First-principles data

crystal  space group  case  functional  result
AgCuSiTe₃  No. 9  temperature: 600, bands: hse06, carriers: holes, doping: 19  strained cells' levels (r2SCAN, without spin-orbit coupling)  hole deformation potential 2.5 eV
Ag2GaBO4  I-4  -  r2SCAN  formation enthalpy -1.48 eV/atom